Simulation summary

Task: estimate the DD-RSH-CAM result for neutral V$_{S}$ (site 2 of 2) in Mg$_{3}$S$_{2}$Se (Cc, No. 9) (48-atom cell).
Answer: calculated widest gap near the Fermi level 3.610 eV and calculated gap between filled and empty levels 3.610 eV

Q: What does r2SCAN+D3(BJ) give for P$_{Se}$ (6-fold site) in Bi$_{3}$Se$_{4}$ (R$\bar{3}$m, No. 166) (1 in 16)?
A: The density of states within about 0.4 eV of the Fermi level is 0.323 states/eV per atom.

Task: estimate the LDA (VWN) result for ScCl (R-3m).
Answer: density of states within about 0.2 eV of the Fermi level 1.815 states/eV per atom and mean Fermi velocity 0.909 10⁵ m/s

Task: estimate the GGA-PBEsol result for Ge$_{Ga}$ (site 4 of 6) in Ga$_{6}$N$_{3}$As$_{2}$Sb (Cm, No. 8) (1 in 18).
Answer: substitution energy 0.42 eV

Q: What does r2SCAN+rVV10 give for Mn$_{3}$Si$_{4}$(101) surface (I4/mmm, No. 139) (8.5 Å film)?
A: The magnetic moment is 0.67 μB/atom.

Task: estimate the HSEsol result for LaRuNAs(100) surface (P4/nmm, No. 129) (4.0 Å film).
Answer: work function 3.22 eV

Q: What does TM give for neutral Ga$_{As}$ (site 4 of 6) in In$_{6}$GaPAs$_{6}$ (Imm2, No. 44) (28-atom cell, from the pure elements) (remark: doubtful: it includes the strain energy of another functional's geometry)?
A: The formation energy is 1.92 eV.

Task: estimate the HSE result for Cd$_{5}$SSe$_{4}$(100) surface (I$\bar{4}$m2, No. 119) (6.4 Å film).
Answer: ionization potential 6.17 eV